DFT results

Formula & Case & Theory & Remark & Result \\
\hline
the reaction COOH* → COH* + O* on Ir(111) & - & RPBE//rev-vdW-DF2 & - & activation barrier relative to the adsorbed reactant 1.90 eV \\
the reaction Ru(CH2)Cp(CO)2* → RuCp(CO)2* + CH2* on Ru(0001) & - & r2SCAN+rVV10//rev-vdW-DF2 & the same calculation in rev-vdW-DF2 missed its lab check & activation barrier relative to the adsorbed reactant 0.05 eV \\
decomposition of adsorbed CF3CO to adsorbed CF3 and adsorbed CO on Rh(111) with 4.0 preadsorbed I atoms per nm² & surface cell area 1.01 nm² & rev-vdW-DF2 & this method missed its lab check on clean surfaces' barriers & activation barrier relative to the adsorbed reactant 1.44 eV; reverse barrier referenced to the products adsorbed separately 2.36 eV; change in transition-state energy from the clean surface, with both energies relative to the gas 0.22 eV \\
CH2NH(ads) → CH2(ads) + NH(ads) on Mo(321) & - & r2SCAN+rVV10//rev-vdW-DF2 & the same calculation in rev-vdW-DF2 missed its lab check & activation barrier relative to the adsorbed reactant 0.68 eV; ETS − E(gas-phase reactant) -2.28 eV \\